gaseous VO(OMe), name: methoxooxovanadium by PBE0-D3(BJ)//ωB97X-D3(BJ) (remark: not checked against measurements) => vertical ionization energy 8.46 eV, adiabatic ionization energy (AIE) 7.73 eV, vertical electron affinity 1.20 eV, EA (adiabatic) 1.36 eV, vertical detachment energy of the anion 1.45 eV
gaseous Al(O)H, name: hydridooxoaluminium by ωB97M-V//ωB97X-D3(BJ) (remark: not checked against measurements) => vertical ionization energy 9.90 eV, adiabatic ionization energy (AIE) 9.65 eV, EA (adiabatic) 0.92 eV, vertical detachment energy of the anion 1.59 eV
gaseous InMe(iBu), name: isobutyl(methyl)indium by CCSD(T)//ωB97X-D3(BJ) (remark: not checked against measurements) => vertical ionization energy 6.49 eV, adiabatic ionization energy (AIE) 5.58 eV, vertical electron affinity 0.84 eV, EA (adiabatic) 1.39 eV, vertical detachment energy of the anion 1.62 eV
gaseous Zr(vinyl)Cl3, name: trichloro(vinyl)zirconium by ωB97M-V//ωB97X-D3(BJ) (remark: not checked against measurements) => vertical ionization energy 10.58 eV, adiabatic ionization energy (AIE) 9.41 eV, vertical electron affinity 0.71 eV, EA (adiabatic) 1.37 eV, vertical detachment energy of the anion 1.79 eV